H2O on bare TiN(111) (Ti termination), coverage 1.08 per nm², reacted: split into OH (on Ti) and H (on Ti), 1 O-H bond opened by r2SCAN+rVV10 (remark: this method missed its lab check; the slab's magnetism is unchecked; the slab's magnetism is probably much exaggerated; other products may be lower) -> reactive adsorption energy from the gas (negative if exothermic) -4.11 eV
HCl over fluorinated m-HfO2(001) (7.6 F_br per nm²), coverage 0.95 per nm², reacted: split into Cl (on Hf) and H (on O), 1 Cl-H bond opened by ωB97M-V//r2SCAN+rVV10 (remark: not checked against measurements; one of several forms of this termination; the surface is metastable, as it has a lower form) -> reactive adsorption energy from the gas (negative if exothermic) -1.47 eV
NH2 on low-cristobalite SiO2(101) with OSiMe3 and OH densities of 2.4 and 2.4 per nm², respectively, coverage 0.61 per nm², reacted: its N on 1 Si, CH3 came loose from the slab, and in the surface 1 Si-C bond opened by rev-vdW-DF2//r2SCAN+rVV10 (remark: not checked against measurements; one of several forms of this termination; other products may be lower) -> reactive adsorption energy from the gas (negative if exothermic) -0.91 eV
adsorbed CF2 on Si(110):H with every surface Si site bearing one H, coverage 0.80 per nm², reacted: CHF2 (with H from the surface, on Si) by RPBE-D3//r2SCAN+rVV10 (remark: not checked against measurements; other products may be lower) -> reactive adsorption energy from the gas (negative if exothermic) -2.37 eV